bulk NiCl2 in R-3m, etch reaction NiCl2(s) + H(Me2amd)(g) → NiCl(Me2amd)(g) + HCl(g) (Me2amd = N,N'-dimethylacetamidinate)
functional: rev-vdW-DF2//r2SCAN+rVV10
remark: only r2SCAN+rVV10 has a lab check's verdict
overall reaction energy per atom removed: 2.12 eV

dissociation of adsorbed CH<sub>3</sub>CH<sub>2</sub>CH<sub>3</sub> into adsorbed CH<sub>3</sub>CH<sub>2</sub>CH<sub>2</sub> and H on Mo(110)
functional: rev-vdW-DF2
remark: this method missed its lab check
intrinsic activation energy of the surface step, from the adsorbed reactant: 0.72 eV
E<sub>a</sub>,app (from the gas-phase reactant): 0.35 eV

δ-Ni<sub>3</sub>Sb, with the a axis shorter than b
functional: DFT-HSE06
remark: not checked against measurements; this method has a lower state, which isn't used
G/A (ballistic) across (111): 0.908 ×10¹⁵ S/m²
orientation-averaged ballistic conductance per unit area: 0.885 ×10¹⁵ S/m²

α-cristobalite SiO<sub>2</sub>(101) with 4.9 single Si-OH groups per nm², reaction O-Mo(NtBu)2(NMe2)* → O-Mo(NtBu)(NMe2)(NH)* + Me2C=CH2 (alkene elimination; following O-H* + Mo(NtBu)2(NMe2)2 → O-Mo(NtBu)2(NMe2)* + HNMe2; the grafted Mo is bonded to one O of the surface), 1.63 nm² cell
functional: r2SCAN+rVV10
O-H bond length of the newly formed bond in the product: 0.96 angstrom
N-H bond length of the newly formed bond in the product: 1.03 angstrom